First-principles data

- ScLuAl2O6 in P-3m1: DFT-PBE E$_{form}$ -3.30 eV/atom
- ordered Hf$_{0.5}$Ti$_{0.5}$N in P4/mmm: revPBE E$_{form}$ -1.78 eV/atom
- Pb$_2$ZrSnO$_6$ in P4/mmm: RPBE E$_{form}$ -1.77 eV/atom
- ordered CuIn$_{0.5}$Al$_{0.5}$Te$_2$ in I$\bar{4}$: DFT (LDA) E$_{form}$ -0.26 eV/atom
- In$_3$Cu$_5$O$_4$ in P2: DFT-r2SCAN E$_{form}$ -0.52 eV/atom
- TiSiSe$_2$ in Pmm2: DFT (LDA) E$_{form}$ -0.49 eV/atom
- Hf$_2$Ta in P3m1: DFT (LDA) E$_{form}$ 0.13 eV/atom
- ScGaAl$_4$N$_6$ in Cm: PET-MAD-S 1.6 (machine-learned potential) E$_{form}$ -1.49 eV/atom